First-principles data

According to LAK on r²SCAN geometries, an O atom (bonded to 1 In and 2 Zn; 3.57 Å from the defect) at interstitial H (charge -1; as H on metal; nearest metals Ga at 1.6 Å, Zn at 2.6 Å, Zn at 2.9 Å, Zn at 3.0 Å and Zn at 3.0 Å) in amorphous indium gallium zinc oxide with an atomic ratio of In:Ga:Zn = 1:1:4 (remark: such values missed their lab check; a learned potential made the glass; usually not the lowest form at this charge) has a ¹⁷O quadrupolar coupling constant C_Q of -2.97 MHz.

At the r2SCAN meta-GGA level, an O atom (bonded to 1 In and 3 Ga at 1.86 to 2.32 Å) in amorphous In-Ga oxide (In:Ga = 1:5) (defect-free, quenched sample 2) (remark: such values missed their lab check; a learned potential made the glass) shows a ¹⁷O quadrupolar coupling constant C_Q of -2.68 MHz and a η (EFG) of 0.55.

According to LAK on r²SCAN geometries, an O atom (bonded to 1 In and 2 Ga; 3.32 Å from the defect) at interstitial H (charge -1; as a hydroxyl; nearest metals In at 2.6 Å, In at 2.8 Å, Ga at 2.9 Å, Ga at 3.0 Å and Ga at 3.4 Å) in In-Ga-O in the amorphous phase (In:Ga at. ratio 1:2) (remark: such values missed their lab check; a learned potential made the glass; metals trap two of the electrons, and in HSE06 such forms are almost never as stable as charge +1) has a ¹⁷O quadrupolar coupling constant C_Q of 5.11 MHz.

According to LAK on r²SCAN geometries, an O atom (neighbours Ga at 1.80 Å (which has 4 O), Ga at 1.85 Å (4 O), Zn at 2.00 Å (4 O); 3.36 Å from the defect) at an O vacancy (charge +2; the missing O was bonded to 2 Ga and 1 Zn; nearest metals Zn at 2.6 Å, Ga at 2.9 Å, Ga at 3.0 Å, Ga at 3.1 Å and Ga at 3.2 Å) in amorphous Ga-Zn oxide (Ga:Zn = 2:1) (remark: such values missed their lab check; a learned potential made the glass) has a ¹⁷O quadrupolar coupling constant C_Q of 3.52 MHz and a η (EFG) of 0.79.

At the HSE06 on r²SCAN geometries level, an O atom (bonded to 1 In, 1 Ga and 1 Zn; 3.03 Å from the defect) at an O vacancy (charge +2; the missing O was bonded to 2 In and 1 Ga; nearest metals In at 2.2 Å, Ga at 2.9 Å, Zn at 3.2 Å, In at 3.4 Å and Ga at 3.8 Å) in amorphous In-Ga-Zn oxide (In:Ga:Zn = 2:1:1) (remark: such values missed their lab check; a learned potential made the glass) shows a ¹⁷O quadrupolar coupling constant C_Q of -4.33 MHz.

At the r2SCAN meta-GGA level, an O atom (bonded to 2 Ga and 1 Zn; 2.39 Å from the defect) at an O vacancy (charge +2; the missing O was bonded to 1 In and 2 Ga; nearest metals Ga at 1.9 Å, Ga at 2.0 Å, In at 2.4 Å, Ga at 3.3 Å and Ga at 3.5 Å) in low-density a-InGaZnO4 (ρ = 4.75 g/cm³) (remark: such values missed their lab check; a learned potential made the glass; the sign means little, as η is near 1) shows a ¹⁷O quadrupolar coupling constant C_Q of -4.86 MHz and a η (EFG) of 0.96.

According to r2SCAN meta-GGA, an O atom (bonded to 2 In and 1 Zn at 1.93 to 2.11 Å) in amorphous In-Zn oxide (In:Zn = 1:1) (defect-free, quenched sample 3) (remark: such values missed their lab check; a learned potential made the glass) has a ¹⁷O quadrupolar coupling constant C_Q of 4.29 MHz and a η (EFG) of 0.45.

According to LAK on r²SCAN geometries, an O atom (bonded to 4 In; 3.09 Å from the defect) at interstitial H (charge -1; as H on metal; nearest metals In at 1.9 Å, In at 2.0 Å, In at 2.8 Å, In at 2.8 Å and In at 3.3 Å) in amorphous-phase In2O3 (remark: such values missed their lab check; a learned potential made the glass; usually not the lowest form at this charge) has a ¹⁷O quadrupolar coupling constant C_Q of 1.00 MHz.

At the r2SCAN meta-GGA level, an O atom (bonded to 2 In and 1 Ga; 3.29 Å from the defect) at interstitial H (charge +1; as a hydroxyl; nearest metals In at 2.6 Å, Ga at 2.8 Å, In at 2.8 Å, Ga at 3.0 Å and Ga at 3.0 Å) in In-Ga-O in the amorphous phase (In:Ga at. ratio 1:1) (remark: such values missed their lab check; a learned potential made the glass) shows a ¹⁷O quadrupolar coupling constant C_Q of 5.60 MHz and a η (EFG) of 0.18.

At the LAK on r²SCAN geometries level, an O atom (bonded to 3 Ga; 3.53 Å from the defect) at an O vacancy holding two H (charge 0; as two H on metals; the missing O was bonded to 3 Ga; nearest metals Ga at 1.8 Å, Ga at 1.8 Å, Ga at 2.5 Å, Ga at 3.1 Å and Ga at 3.5 Å) in amorphous Ga2O3 (remark: such values missed their lab check; a learned potential made the glass) shows a ¹⁷O quadrupolar coupling constant C_Q of 5.60 MHz.

At the HSE06 on r²SCAN geometries level, an O atom (bonded to 3 In and 1 Ga; 3.68 Å from the defect) at an O vacancy (charge +2; the missing O was bonded to 2 In and 1 Ga; nearest metals In at 2.0 Å, In at 2.2 Å, Ga at 2.3 Å, In at 3.6 Å and Zn at 3.8 Å) in amorphous In-Ga-Zn oxide (In:Ga:Zn = 10:1:1) (remark: such values missed their lab check; a learned potential made the glass; includes a lasting rearrangement of the glass) shows a ¹⁷O quadrupolar coupling constant C_Q of 2.40 MHz.

According to HSE06 on r²SCAN geometries, an O atom (neighbours Zn at 1.98 Å (which has 4 O), Zn at 2.00 Å (4 O), In at 2.04 Å (4 O); 3.4 Å from the defect) at interstitial H (charge -1; as H on metal; nearest metals Zn at 1.6 Å, In at 2.0 Å, Zn at 3.0 Å, Ga at 3.1 Å and Zn at 3.2 Å) in amorphous indium gallium zinc oxide with an atomic ratio of In:Ga:Zn = 5:1:6 (remark: such values missed their lab check; a learned potential made the glass; usually not the lowest form at this charge) has a ¹⁷O quadrupolar coupling constant C_Q of -5.81 MHz and a η (EFG) of 0.67.